Task: estimate the r2SCAN+rVV10 result for a (11-20) slab of zinc indium tin oxide (ZnIn<sub>2</sub>SnO<sub>6</sub>) in R3, #146 (remark: from the mean of two faces 0.4 eV apart; about 0.9 eV less on a face of like energy; a learned potential puts a cut that couldn't be used 0.26 J/m² lower).
Answer: ionisation potential from a semi-local functional 7.80 eV and depth of the conduction band minimum below the vacuum level in semilocal DFT 5.92 eV

Task: estimate the r²SCAN result for a (111) slab of Be<sub>8</sub>Cd<sub>7</sub>PbSn<sub>16</sub>P<sub>32</sub> in P-4, #81.
Answer: surface energy σ 0.75 J/m2